Calculated properties

| compound | symmetry | case | functional | remark | result |
|---|---|---|---|---|---|
| Co | Fm-3m | free-standing 0.73 nm diameter [100] nanowire, 14 atoms per repeat | DFT-PBEsol | this method missed its lab check on elements' work functions | Φ 4.27 eV |
| Pd lattice-matched in-plane to an Ta(110) substrate | - | 3 monolayers | r2SCAN+rVV10 | - | electron work function 5.00 eV; d_min between first-ML atoms and substrate Ta 2.66 Å; mean Bader charge per first-layer atom -0.45 e; magnitude of the topmost atomic layer's Hirshfeld magnetic moment per atom (spin only) 0.31 Bohr magnetons; d-band centre of the outermost atomic layer, referenced to the Fermi energy -1.60 eV |
| CO/TaSi2(10-12) adlayer system with Si termination | - | 1.53 nm² cell | rev-vdW-DF2 | at best metastable in rev-vdW-DF2; lies above a mixture of thinner and denser layers in rev-vdW-DF2 | surface work function at 11.8 adsorbates/nm² 5.60 eV; q_Bader per adsorbate (average, 11.8 nm⁻²) -0.51 e |
| overlayer of CH3C species on the NiSi(010) slab terminated by both Ni and Si atoms (bulk axes b < a < c) | - | 1.16 nm² cell | rev-vdW-DF2 | - | surface work function at 0.9 adsorbates/nm² 4.79 eV; q_Bader per adsorbate (average, 0.9 nm⁻²) -1.45 e; surface work function at 1.7 adsorbates/nm² 4.58 eV; q_Bader per adsorbate (average, 1.7 nm⁻²) -1.45 e; surface work function at 3.5 adsorbates/nm² 4.19 eV; q_Bader per adsorbate (average, 3.5 nm⁻²) -1.44 e |
| pseudomorphic Fe on Pt(111) | - | 2 monolayers | r2SCAN+rVV10 | the slab's magnetism may be an artefact | electron work function 4.31 eV; d_min between first-ML atoms and substrate Pt 2.60 Å; mean Bader charge per first-layer atom 0.38 e; magnitude of the topmost atomic layer's Hirshfeld magnetic moment per atom (spin only) 3.06 Bohr magnetons; d-band centre of the outermost atomic layer, referenced to the Fermi energy -1.31 eV |
| NO/NiSi2(111) adlayer system with Si termination | - | 1.15 nm² cell | rev-vdW-DF2 | the surface itself rearranges; lies above a mixture of thinner and denser layers in rev-vdW-DF2 | surface work function at 3.5 adsorbates/nm² 5.29 eV; q_Bader per adsorbate (average, 3.5 nm⁻²) -2.07 e; surface work function at 5.2 adsorbates/nm² 5.51 eV; q_Bader per adsorbate (average, 5.2 nm⁻²) -2.14 e |
| RuAl | Pm-3m | freestanding 1.2-nm-diameter nanowire oriented along the [110] direction, 36 atoms per repeat, as Al18Ru18 | RPBE on rescaled r2SCAN geometries | this method missed its lab check on elements' work functions | Φ 4.14 eV |
| Mo2N | I41/amd | free-standing 0.48 nm diameter [001] nanowire, 12 atoms per repeat, as Mo8N4 | RPBE on rescaled r2SCAN geometries | this method missed its lab check on elements' work functions | Φ 3.38 eV |
| adlayer of Cp on Si-terminated C54-TiSi2(111) | - | 1.82 nm² cell | rev-vdW-DF2 | - | surface work function at 5.0 adsorbates/nm² 4.25 eV; q_Bader per adsorbate (average, 5.0 nm⁻²) -0.62 e |
| Al(100) surface carrying 12.6 adsorbed oxygen atoms per nm², with no termination before adsorption | - | 1.27 nm² cell | RPBE//r2SCAN+rVV10 | a rebuilt layer, which a real surface needn't reach; r2SCAN+rVV10 missed its lab check on level shifts | electron work function 3.73 eV; work-function difference, modified minus unmodified surface -0.51 eV |
| clean ruthenium (0001) surface | - | full inhibitor layer of 1,3-diisopropylimidazol-2-ylidene (bound by IiPr → C9H15N2* + ½ H2), 1.57 nm² cell, 1.9 molecules per nm² | r2SCAN+rVV10 | - | workfunction 2.59 eV |
| W(110) surface carrying 3.5 adsorbed oxygen atoms per nm², with no termination before adsorption | - | 0.85 nm² cell | r2SCAN+rVV10 | this method missed its lab check on level shifts | electron work function 4.84 eV; work-function difference, modified minus unmodified surface -0.09 eV |